Simulation summary

| crystal | system | functional | remark | result |
|---|---|---|---|---|
| H transfer from adsorbed CH₂C to the Si/Ti-terminated C54-TiSi₂(131) surface (unit cell with a < b < c) to give CHC* and H* | - | RPBE//rev-vdW-DF2 | - | Ea from the adsorbed reactant 1.20 eV |
| loss of one F atom from adsorbed Al(CH₃)F₂ to the Ru(0001) surface, leaving Al(CH₃)F* and F* | - | optB88-vdW//rev-vdW-DF2 | the same calculation in rev-vdW-DF2 missed its lab check | Ea from the adsorbed reactant 1.00 eV; energy of the activated complex relative to the reactant in the gas phase -0.46 eV |
| I transfer from adsorbed MoI₃ to the Mo/Si-terminated tetragonal MoSi₂(110) surface to give MoI₂* and I* | - | r²SCAN+rVV10//rev-vdW-DF2 | the same calculation in rev-vdW-DF2 missed its lab check; the saddle has no imaginary mode on a rigid slab | Ea from the adsorbed reactant 0.56 eV |
| surface reaction CH₂C_ads → CH₂_ads + C_ads at the Si-terminated (101̄2) surface of NbSi₂ | - | optB88-vdW//rev-vdW-DF2 | the same calculation in rev-vdW-DF2 missed its lab check | Ea from the adsorbed reactant 1.14 eV |
| loss of a C atom from CH₂C* to the Rh(211) surface, leaving CH₂* + C* | - | r²SCAN+rVV10//rev-vdW-DF2 | the same calculation in rev-vdW-DF2 missed its lab check; the slab's lower magnetic state isn't used | Ea from the adsorbed reactant 1.30 eV |
| SiH₃N(C(CH₃)(NCH₃))(CH₃)* → Me-amd* + SiH₃* on the Si-terminated CoSi₂(111) surface | Me-amd: N,N'-dimethylacetamidinate | rev-vdW-DF2 | this method missed its lab check | Ea from the adsorbed reactant 0.78 eV; energy of the activated complex relative to the reactant in the gas phase -0.32 eV |
| loss of one H atom from adsorbed CH₂CHC to the Co(0001) surface, leaving CHCHC* and H* | - | r²SCAN+rVV10//rev-vdW-DF2 | the same calculation in rev-vdW-DF2 missed its lab check | Ea from the adsorbed reactant 0.67 eV |
| loss of one H atom from adsorbed (CH₃)₃CNH₂ to the Cu(111) surface, leaving CH₃C(CH₂)(CH₃)NH₂* and H* | - | rev-vdW-DF2 | this method missed its lab check | Ea from the adsorbed reactant 1.48 eV; energy of the activated complex relative to the reactant in the gas phase 0.58 eV |